First-principles data

1. B20 ruthenium monosilicide, Ni on the Si site (Ni_Si), 1 in 16: PBEsol+SOC (remark: doubtful: the moment doesn't fit the electron count, so bands are partly filled on this k-mesh) total magnetization of the cell 0.570 μB, highest spin moment of any atom 0.215 μB, highest atom-resolved orbital moment mL in absolute value 0.012 μB
2. monoclinic Co3 Ni6 Pd1 (space group P21/m): HSE06 (remark: doubtful: it includes the strain energy of another functional's geometry) enthalpy of formation -0.1 eV per atom
3. cubic PtS (platinum monosulfide) (space group Fm-3m): r2SCAN νH 0.390, polycrystalline longitudinal sound velocity 4.298 km s⁻¹, isotropic aggregate VS 1.827 km s⁻¹, Debye temperature from elastic constants 245.0 K
4. tetragonal Ni5 Se2 Si1 (space group I4/mmm), sheet, 3 layers: HSE06+D3(BJ) calculated band-gap energy 0.0 eV
5. monoclinic S3 Sn1 Sr2 (space group C2/c), (001) facet, 11.9 Å film: r2SCAN E_surf 0.5 J m⁻²
6. rhombohedral Al4 C5 Zr2 (space group R-3m), Au on the Zr site (Au_Zr), 1 in 8: r2SCAN+SOC D(E) averaged from about 0.4 eV below to about 0.4 eV above EF 0.196 states/eV per atom
7. hexagonal Al1 C1 Cr1 Hf1 (space group P-6m2), Sn on the Al site (Sn_Al) (next to 6 Al and 6 Cr), 1 in 8: r2SCAN D(E) averaged from about 0.4 eV below to about 0.4 eV above EF 0.353 states/eV per atom, spin polarization near EF 15.20 %, total magnetization of the cell 15.13 μB, highest spin moment of any atom 2.013 μB
8. tetragonal Fe1 Nb2 (space group I4/mcm), Co on the Fe site (Co_Fe), 1 in 8: r2SCAN D(E) averaged from about 0.4 eV below to about 0.4 eV above EF 1.065 states/eV per atom
9. NiAs-type nickel polonide: r2SCAN a 4.165 angstrom, unit-cell edge length c 5.375 angstrom [measured: a = 3.973 Å (NiAs type)]
10. triclinic O1 P2 S3 Sc6 (space group P-1), neutral Sc vacancy (V_Sc) (next to 2 O, 1 P and 3 S), 36-atom cell, from the pure elements: PBEsol defect formation enthalpy ΔHf 1.5 eV
11. Rh6In3B2Sn2 (space group P-62m), neutral Sn-on-In antisite, 26-atom cell, from the pure elements: r2SCAN+SOC (remark: doubtful: it includes the strain energy of another functional's geometry) defect formation enthalpy ΔHf -0.2 eV
12. Ca4Ti4O11 (space group Pm), neutral Ti vacancy (5-fold site), 38-atom cell, from the pure elements: PET-OMat-S (machine-learned potential) defect formation enthalpy ΔHf 3.3 eV